DFT results

## MoSn2O6 [P42/mnm], sulfur-for-oxygen substitution (S_O) (site 1 of 2), 1/24 substitution
r²SCAN+D3(BJ) results
computed E_LUMO − E_HOMO: 0.051 eV